{"formula": "tetragonal Nb2MoNi", "sg": "P4/mmm", "xc": "DFT-LDA", "average volume per atom [Å³/atom]": 15.0}
{"formula": "MgCd6S3Se4", "sg": "R3m", "xc": "PET-OMAD-S (machine-learned potential)", "average volume per atom [Å³/atom]": 20.9}
{"formula": "monoclinic PtAuS2", "sg": "P2/m", "xc": "MACE-MPA-0 (machine-learned potential)", "average volume per atom [Å³/atom]": 20.1}
{"formula": "monoclinic CoNi7Si2Ge2", "sg": "Pm", "case": "at a pressure of 15 GPa", "xc": "DFT (PBEsol)", "average volume per atom [Å³/atom]": 10.3}
{"formula": "orthorhombic cobalt digermanide (CoGe2)", "sg": "Cmce", "case": "biaxial ε∥ = +4.5%, (100) plane", "xc": "MACE-MPA-0 (machine-learned potential)", "average volume per atom [Å³/atom]": 15.4}
{"formula": "monoclinic Cu2CdGeS2Te2", "sg": "C2", "xc": "DFT (PBEsol)", "average volume per atom [Å³/atom]": 23.5}
{"formula": "Cd3HgSe4", "sg": "R3m", "xc": "PET-MAD-S 1.6 (machine-learned potential)", "average volume per atom [Å³/atom]": 29.1}
{"formula": "tetragonal Mg3CoAu2", "sg": "P4/mmm", "xc": "DFT (PBEsol)", "average volume per atom [Å³/atom]": 15.9}